| Formula | Space group | Case | Theory | Remark | Surface energy σ [J/m^2] |
|---|---|---|---|---|---|
| Mg4RhNi | P4/mmm | (110) surface, 4.4 Å film | DFT-PBEsol | - | 1.24 |
| FeCo | Cmme, #67 | (010) face, 4.0-Å-thick slab | DFT-PBEsol | - | 2.58 |
| AgW₃ | Immm, #71 | (010) face, 8.8-Å-thick slab | optB88-vdW | doubtful: it includes the strain energy of another functional's geometry | 2.51 |
| TiV4Pt5 | P4/mmm | (110) surface, 3.8 Å film | r2SCAN+D3(BJ) | doubtful: it includes the strain energy of another functional's geometry | 2.97 |
| Zn₃Au₄Y | R3̄m, #166 | (101̄0) face, 3.8-Å-thick slab | PET-MAD-S 1.6 (machine-learned potential) | - | 1.09 |
| Al₂ZnAu₈ | P1̄, #2 | (001) face, 19.8-Å-thick slab | DFT-HSE06 | doubtful: it includes the strain energy of another functional's geometry | 0.96 |
| Y₂BaO₂ | I4/mmm, #139 | (101) face, 7.7-Å-thick slab | DFT-PBEsol | - | 0.71 |
| Ti₃C₂O | C2/m, #12 | (010) face, 4.5-Å-thick slab | CHGNet 0.3.0 (machine-learned potential) | - | 1.68 |
| HgCaO₂ | P6₃/mmc, #194 | (112̄0) face, 7.1-Å-thick slab | DFT-PBEsol | - | 0.60 |
| AlCuPtTi | F4̄3m, #216 | (110) face, 10.8-Å-thick slab | EAM (force field) | - | 1.54 |
| MgSr₄Ba₅ | P4/mmm, #123 | (101) face, 12.9-Å-thick slab | DFT-PBEsol | - | 0.45 |
| AlIn₂Sc₅ | I4/mmm, #139 | (100) face, 11.1-Å-thick slab | HISS | doubtful: it includes the strain energy of another functional's geometry | 1.21 |
| SrO | P63/mmc | (10-11) surface, 14.9 Å film | r2SCAN+SOC | doubtful: it includes the strain energy of another functional's geometry | 1.06 |
| Np | Pnma | (001) surface, 3.5 Å film | LDA+SOC | - | 3.00 |
| NbRh4Al5 | P4/mmm | (110) surface, 4.2 Å film | DFT-r2SCAN | - | 2.04 |
| VRbO₃ | Pbcm, #57 | (010) face, 22.6-Å-thick slab | mBEEF | doubtful: it includes the strain energy of another functional's geometry | 0.25 |
| PdSr₃P₄ | Immm, #71 | (010) face, 13.6-Å-thick slab | DFT-r2SCAN | - | 0.91 |
| beta-ZrSi | Cmcm | (100) surface, 5.6 Å film | TM | doubtful: it includes the strain energy of another functional's geometry | 2.64 |
| CuIn3 | P21/m | (010) surface, 15.8 Å film | DFT-HSE06 | doubtful: it includes the strain energy of another functional's geometry | 0.63 |
| ScCuGe | P-62m | (10-10) surface, 16.7 Å film | DFT-r2SCAN | - | 1.79 |
| Rh₅Cr | Cmmm, #65 | (010) face, 5.6-Å-thick slab | SevenNet-l3i5 (machine-learned potential) | - | 2.15 |
| Ni₅Pd₄Fe₄ | I4/m, #87 | (100) face, 9.4-Å-thick slab | DFT-PBEsol | - | 2.26 |
| Cs₃H₂F | I4/mmm, #139 | (100) face, 6.5-Å-thick slab | DFT (LDA) | - | 0.39 |
| Zr2Co3Al | P63/mmc | (10-10) surface, 8.7 Å film | PET-OMat-S (machine-learned potential) | - | 2.11 |